Simulation summary

r2SCAN+rVV10 gives the band of the Si-O stretch of OH bonded to Si (mixed with the bend of OH bonded to Si; motion of the slab's own bonds; the lower in wavenumber of 2 such; one mode per cell) at the reacting site after the step Hf-O-H* + SiMe3(NMe2) → Hf-O-SiMe3* + HNMe2 (earlier: HfCl4 binds at O-H and loses Cl as HCl, then H2O replaces the grafted group's Cl with OH, releasing HCl (three times)) on α-cristobalite SiO2(101) with 4.9 single silanols per nm² (1.6 nm² cell) (remark: such values missed their lab check in r2SCAN+rVV10; the product may have lower forms) a wave number (harmonic) of 898 cm-1.